Calculated properties

| Crystal | Space group | Case | Theory | Remark | Result |
|---|---|---|---|---|---|
| intermetallic NbCr4Ga | F-43m | neutral Cr antisite on the Ga site, 24-atom cell, from the pure elements | r2SCAN+rVV10 | - | formation energy 0.99 eV |
| TiMo2Al | F-43m | (110) surface, 11.0 Å film | HSE06 hybrid DFT | doubtful: it includes the strain energy of another functional's geometry | surface energy γ 2.29 J/m2 |
| Y2FeIr4P3 (yttrium iron iridium phosphide) | P-4m2 | - | PBEsol+DMFT | - | max. long-lived d moment (PM state) 2.191 μB; highest instantaneous on-site magnetic moment of the d electrons 2.503 μB |
| GaBiTe2 (gallium bismuth telluride) | R-3m | (10-10) surface plane, 5.1 Å film | r2SCAN meta-GGA | - | E_vac − E_CBM 4.25 eV |
| Ag3Te2 | P-421m | (001) surface, 20.5 Å film | BLYP | - | workfunction 4.72 eV |
| Sc2Ti2BiSb (scandium titanium bismuth antimonide) | I4mm | substitutional Si on the Sb site, 1 in 5 | SG4 | - | density of states N(E) averaged over approximately EF ± 0.4 eV 1.106 states/eV per atom |
| Ca2PtNiN (calcium platinum nickel nitride) | P4/mmm | substitutional Sn on the Pt site, 1 in 6 | r2SCAN meta-GGA | - | energy of substitution 1.12 eV |
| ScInTe2 (scandium indium telluride) | R-3m | - | DFT (PBEsol) | - | theoretical energy band gap 0.00 eV |
| VSn2Se6 (vanadium tin selenide) | P-31m | two-dimensional crystal, 1 layer | rev-vdW-DF2 | doubtful: the cells may differ in a second way, such as a distortion that only some of them made, so their differences needn't come from the stated change | density of states N(E) averaged over approximately EF ± 0.2 eV 0.541 states/eV per atom |
| BaY2O2 (barium yttrium oxide) | I4/mmm | - | DFT (PBEsol) | - | bulk modulus B 35 GPa |
| intermetallic Pt4Pd4Zn | I4/mmm | - | r2SCAN meta-GGA | - | cell volume per atom 14.9 Å³/atom |
| intermetallic TaCu2Zn3 | P4/mmm | (110) surface plane, 8.0 Å film | DFT (PBEsol) | - | density of states N(E) averaged over approximately EF ± 0.2 eV 0.491 states/eV per atom |